First-principles data

At the r²SCAN+rVV10 level, EtCOOH adsorbed on bare NiAl(110) (molecular adsorption, coverage 1.08 nm⁻²) shows a shortest bond length between an O atom of the adsorbate and an Al atom of the surface of 1.92 angstrom, a largest Δd(C-O) on adsorption of -0.054 angstrom and a largest Δd(O-H) on adsorption of 0.041 angstrom.
At the r²SCAN+rVV10 level, Si(OEt)4 adsorbed on amorphous Al2O3 with 7.2 F per nm² (molecular adsorption, coverage 0.45 nm⁻²) (remark: one small patch, and a learned potential made the glass; the surface is metastable, as it has a lower form) shows a shortest bond length between an O atom of the adsorbate and an Al atom of the surface of 1.95 angstrom, a largest Δd(C-O) on adsorption of 0.069 angstrom, a largest Δd(Si-O) on adsorption of 0.054 angstrom and a largest change in d(C–C) from the free to the adsorbed molecule of -0.013 angstrom.
At the rev-vdW-DF2 level, OH adsorbed on the Al/Sc-terminated Al<sub>3</sub>Sc(111) surface shows a closest O(ads)–Al(surf) contact of 2.03 angstrom, a closest O(ads)–Sc(surf) contact of 2.19 angstrom and an adsorbate O–H bond length of 0.98 angstrom.
At the rev-vdW-DF2 level, oxygen adatom on the aluminum-terminated RuAl(100) surface shows a closest O(ads)–Al(surf) contact of 1.78 angstrom.
According to rev-vdW-DF2, a single O atom bound to the Al termination of γ-TiAl(110) has a closest O(ads)–Al(surf) contact of 1.94 angstrom and a closest O(ads)–Ti(surf) contact of 2.07 angstrom.
According to rev-vdW-DF2, dmap adsorbed on Al-terminated θ-CuAl2(001) precovered with 2.7 dmap per nm² (1.83 nm² cell, dmap: 1-dimethylamino-2-propoxide) (remark: the surface itself rearranges; the layer rearranges into a higher form than its reference, and a lower one may exist; the search may have missed a lower arrangement of the layer) has a closest O(ads)–Al(surf) contact of 1.79 angstrom, a longest C–C bond in the adsorbed species of 1.54 angstrom, an adsorbate C–O bond length of 1.41 angstrom and a maximum C–N bond distance in the adsorbate of 1.47 angstrom.
At the rev-vdW-DF2 level, CH3O adsorbed on Al/Rh-terminated RhAl(110) shows a closest O(ads)–Al(surf) contact of 1.97 angstrom, a closest O(ads)–Rh(surf) contact of 2.31 angstrom, an adsorbate C–H bond length of 1.10 angstrom and an adsorbate C–O bond length of 1.45 angstrom.
According to rev-vdW-DF2, CH<sub>3</sub>OH adsorbed on the Al/Ir-terminated IrAl(110) surface has a closest O(ads)–Al(surf) contact of 2.01 angstrom, a maximum C–H bond distance in the adsorbate of 1.10 angstrom, an adsorbate C–O bond length of 1.46 angstrom and an adsorbate O–H bond length of 0.98 angstrom.